First-principles data

formula & space group & theory & mean onsite force constant of the tantalum atoms [N/m] & mean onsite force constant of the sulfur atoms [N/m] \\
\hline
STa6 & C2/c, No. 15 & r2SCAN & 212 & 216 \\